| Formula | Symmetry | Method | ΔE_mix vs. P42/mnm MgF2 and P42/mnm CdF2 [meV/atom] |
|---|---|---|---|
| ordered Mg0.25Cd0.75F2 | Immm | PET-MAD-S 1.6 (machine-learned potential) | 14.91 |